Simulation summary

| Crystal | Method | Remark | Activation energy from the adsorbed reactant [eV] |
|---|---|---|---|
| splitting of Mo(C2H4)Cl3* into co-products MoCl3* and C2H4* on the (110) face of molybdenum | RPBE//rev-vdW-DF2 | further bonds break past the saddle | 0.50 |
| the reaction CH3CH2CH2* → CH3CH2CH* + H* on Ru(0001) | optB88-vdW//rev-vdW-DF2 | the same calculation in rev-vdW-DF2 missed its lab check | 0.25 |